- Ga replacing As near the interface between pseudomorphic Al₀.₂₅Ga₀.₇₅As and the GaAs(001) substrate, GaAs side of interface 1, depth 0.9 Å, 4 Ga first neighbours: HSE (remark: one site in one model; not converged with the cell's size; this method missed its lab check) ε(0/-1) − E_VBM, Al₀.₂₅Ga₀.₇₅As 0.52 eV, E_CBM(Al₀.₂₅Ga₀.₇₅As) − ε(0/-1) 1.05 eV, ε(-1/-2) − E_VBM, GaAs 0.76 eV, E_CBM(GaAs) − ε(-1/-2) 0.49 eV, ε(-1/-2) − E_VBM, Al₀.₂₅Ga₀.₇₅As 0.89 eV, E_CBM(Al₀.₂₅Ga₀.₇₅As) − ε(-1/-2) 0.68 eV